Computed values

tetragonal Cs2TlAg2Br7 (space group #139) by r2SCAN+rVV10 => R at λ = 450 nm 4 %, R at λ = 550 nm 2 %, R at λ = 633 nm 19 %, R at λ = 650 nm 24 %